First-principles data

At the optB88-vdW level, Ag2Pd3Zn (space group P4/mmm) shows a volume of 15.7 Å^3/atom. At the HSE06 level, beta-Al2TiO5 (space group Cmcm) shows a volume of 10.1 Å^3/atom. According to PBEsol, La2ZrN3 (space group P-3m1) has a volume of 15.4 Å^3/atom. At the PBEsol level, LiPr2O3H (space group Immm) shows a volume of 11.1 Å^3/atom.